Simulation summary

## LiZnAlAs2 (P-4m2)
HSEsol results
static k value: 12.3

## trigonal KMoO2F (No. 152)
LDA results
formation energy per atom: -2.46 eV per atom

## trigonal Ba2PtIn2BiAs2 (No. 156), (11-20) slab
r²SCAN+rVV10 results
work function: 3.68 eV

## antiperovskite Ti3InN
r2SCAN results
shear modulus μ: 68 GPa
elastic modulus (E): 177 GPa

## tetragonal magnesium gallate (MgGa2O4) (No. 91)
r2SCAN results
ε_elec from r2SCAN: 3.57

## RaNiO3 (P63/mmc), temperature: 300
r²SCAN+U results
largest principal value of the r2SCAN+U BTE lattice thermal conductivity tensor at 300 K: 55.28 W/(m·K)
orientation-averaged κ_ph at 300 K with all elements monoisotopic (Boltzmann transport, r2SCAN with a Hubbard U correction): 22.46 W/(m·K)
four-phonon contribution to the total scattering rate of heat-carrying phonons at 300 K (BTE, r2SCAN+U): 11.8 %
phonon mean free path at 50% cumulative lattice thermal conductivity at 300 K (BTE, r2SCAN+U): 38.3 nm
r2SCAN+U phonon thermal conductivity in the a direction at 300 K from Boltzmann transport theory: 3.29 W/(m·K)
lattice thermal conductivity along the b axis at 300 K (BTE, r2SCAN+U): 3.29 W/(m·K)

## TiWC2 (P63/mmc)
r2SCAN results
mass per unit volume: 10.50 g cm⁻³
E_compound − E_competing phases: 9 meV/atom
E_coh per atom: 7.57 eV per atom
density of states at the Fermi level: 0.09 per eV per atom

## monoclinic Tl2Pd3Se4 (No. 14)
HSE06 results
magnetic moment: 0.00 μB/atom

## orthorhombic GdAuTi2O6 (No. 26)
r2SCAN results
mass per unit volume: 7.88 g cm⁻³
E_compound − E_competing phases: 155 meV/atom
E_coh per atom: 6.22 eV per atom

## YThB5 (P21/c), (11-1) surface
r2SCAN results
surface energy γ: 1.61 J/m^2

## PrCu2Ga3 (P6/mmm)
r2SCAN results
phonon-limited resistivity at 300 K along the most conductive direction (r2SCAN): 17.09 μΩ·cm
maximum-to-minimum directional resistivity ratio from the r²SCAN functional: 1.07
phonon-limited resistivity at 77 K from the Ziman formula (r2SCAN): 3.42 μΩ·cm
r2SCAN relative temperature coefficient of the electron-phonon resistivity, d(ln ρ)/dT, at 300 K: 0.350 % per K
Drude transport lifetime τ_tr at T = 300 K: 10.9 fs
unscreened plasma frequency ω_p from the r²SCAN functional: 5.00 eV

## HfTe (P-6m2)
r2SCAN results
volume: 23.4 Å³ per atom

## tetragonal mercury indium selenide (HgIn2Se4) (No. 111), temperature: 600, bands: hse06, carriers: holes, doping: 19
derived from AMSET without the carriers' screening of phonons (r²SCAN's bands fitted to HSE06's, with spin-orbit coupling), and from the phonons' Boltzmann equation (r²SCAN+rVV10) results
peak p-type ZT at 600 K with the lattice thermal conductivity scaled from 300 K: 0.5

## orthorhombic Sc3Sb2Te (No. 71)
r²SCAN+rVV10 results
shear modulus μ: 44 GPa
elastic modulus (E): 109 GPa

## triclinic SrNdGaGeO6 (No. 2)
HSE06 results
remark: 4f levels left out
calculated bandgap energy: 4.29 eV

## tetragonal Lu3Mg2GaTi2O12 (No. 142)
r2SCAN results
magnetic moment: 0.00 μB/atom